Computed values

We ran MACE-MPA-0 (machine-learned potential) on the (112̄0) surface plane of RuCuAl₄ (R3̄m) (thickness t = 6.1 Å) and found that its surface energy is 1.1 J/m2.
We ran PET-OMat-S (machine-learned potential) on the neutral Alᵢ defect in wurtzite aluminum arsenide (supercell of 48 atoms, under arsenic-rich conditions) and found that its defect formation energy is 3.5 eV.
We ran r2SCAN+rVV10 on the (100) surface plane of PbSn₄Se₅ (I4/mmm) (thickness t = 8.5 Å) and found that its ionization potential (IP) is 4.6 eV.
When the (10-10) surface of R8 Si (R-3) (3.4 Å film, hydrogen-capped) is calculated with GGA-PBE, the surface energy referenced to the bulk and molecular H₂ is 0.026 J/m2.
We ran GGA-PBE on the (001) surface of MgSiO3 (Pnma) (4.8 Å film) and found that its ionization potential (IP) is 6.0 eV.
When the neutral W_{Nb} defect in NbWSi₄ (C2/m) (calculated in a cell of 36 atoms) is calculated with GGA-PBE, the electronic DOS in a window of about ±0.4 eV centered on the Fermi energy is 0.262 states/eV per atom.
We ran GGA-PBE on Sb substituting for Ge in a sheet of GeTe (25% Sb) (remark: doubtful) and found that its total spin magnetic moment of the cell is 0.279 Bohr magnetons and its maximum spin magnetic moment on a single atom is 0.063 Bohr magnetons.
We ran PBE+D3(BJ) on a sheet of YBr3 (C2/m) (2 layers) and found that its E_vac − E_CBM is 3.6 eV.
When Ti₃AlN₄ (P3m1) is calculated with GGA-PBEsol, the electronic DOS in a window of about ±0.2 eV centered on the Fermi energy is 0.607 states/eV per atom.
When the (110) surface plane of cubic gallium arsenide (thickness t = 6.0 Å) is calculated with GGA-PBEsol, the ionization potential (IP) is 5.0 eV. In the lab, it shows an ionisation energy of 5.47 eV (single crystal, (110) face, cleaved surface, photoelectric yield spectra).
We ran GGA-PBEsol on SrLa (P-6m2) and found that its incompressibility is 21 GPa.
We ran TPSS on Ga₃AlO₆ (R3) (remark: doubtful: it includes the strain energy of another functional's geometry) and found that its formation energy from the elements is -2.2 eV/atom.
When Fe₂Pt₃Ni (P2/m) is calculated with WC, the net magnetic moment μ is 1.3 μ_B/atom.
We ran PET-MAD-S 1.6 (machine-learned potential) on AlIn₃Ga₄As₈ (P3m1) and found that its average volume per atom is 25 Å³/atom.
We ran r²SCAN on the neutral v_{Al} defect (site 1 of 3) in Al₃GaO₆ (Cm) (calculated in a cell of 30 atoms) and found that its average outward displacement of the defect's nearest neighbors is 0.224 angstrom and its maximum host-atom displacement is 0.384 angstrom.
When NbTiCN (I-4m2) is calculated with MACE-MPA-0 (machine-learned potential), the average volume per atom is 10 Å³/atom.